Task: estimate the r²SCAN result for substitutional Cl at the Al site of the Σ5 (210)[001] symmetric tilt grain boundary in CsCl-type RuAl (on the Al site under the strongest compression, 1 solute/1.19 nm²) (remark: not checked against measurements).
Answer: impurity segregation energy with respect to a substitutional lattice site in bulk RuAl (negative if bound) -0.70 eV